DFT results

| Crystal | Case | Functional | Result |
|---|---|---|---|
| Pca2₁ ZrO₂ with 6.25% Mg on cation sites, compensated by vacancies on 3.12% of O sites | (111) film, in-plane biaxial strain 0%, a single quasi-random Zr₃₀Mg₂O₆₂ configuration | r2SCAN+rVV10 | effective coordination of Mg atoms 5.4; average first-shell bond length of Mg 2.088 Å; effective coordination of Zr atoms 6.6; average first-shell bond length of Zr 2.136 Å; effective coordination of O atoms 3.4; average first-shell bond length of O 2.134 Å |
| tetragonal (P42/nmc) HfO2 with Mg on 3.12% of the cation sites and compensating vacancies on 1.56% of the O sites | clamped to the polar phase's (001) plane at -2% biaxial strain, in its own lowest orientation, one quasi-random Hf31MgO63 cell | r2SCAN+rVV10 | effective coordination of Mg atoms 5.0; average first-shell bond length of Mg 2.070 Å; effective coordination of Hf atoms 6.5; average first-shell bond length of Hf 2.123 Å; effective coordination of O atoms 3.3; average first-shell bond length of O 2.122 Å |
| Pca2₁ ZrO₂ with 3.12% Mg on cation sites, compensated by vacancies on 1.56% of O sites | (111) film, in-plane biaxial strain +2%, a single quasi-random Zr₃₁MgO₆₃ configuration | r2SCAN+rVV10 | effective coordination of Mg atoms 5.3; average first-shell bond length of Mg 2.117 Å; effective coordination of Zr atoms 6.5; average first-shell bond length of Zr 2.150 Å; effective coordination of O atoms 3.3; average first-shell bond length of O 2.150 Å |
| Mg-doped antipolar orthorhombic Pbca Hf₀.₅Zr₀.₅O₂ with 3.12% Mg on the cation sites and 1.56% charge-compensating O vacancies on the O sites | polar-phase (111) in-plane lattice, ε∥ = 0%, this phase in its lowest-energy epitaxial orientation, single quasirandom Zr₁₆Hf₁₅MgO₆₃ supercell | r2SCAN+rVV10 | effective coordination of Mg atoms 5.9; average first-shell bond length of Mg 2.133 Å; effective coordination of Hf atoms 6.7; average first-shell bond length of Hf 2.130 Å; effective coordination of Zr atoms 6.8; average first-shell bond length of Zr 2.151 Å |